First-principles data

formula; symmetry; theory; result
Co2KLiO4; R-3m; GGA-PBEsol; "wavenumber of the strongest IR band 528 1/cm; IIR of the most intense line 1864 km/mol per formula unit; total integrated infrared absorption intensity per unit volume 46.58 km/mol per Å³; relative contribution of the strongest band to the total infrared intensity 54 %; ω_max(Γ) without LO-TO splitting 599 1/cm"
N2RhZr2; I4/mmm; r2SCAN meta-GGA; "theoretical density 8.25 g/cm3; cohesive energy of the solid 6.92 eV atom⁻¹; D(EF) 0.276 per eV per atom"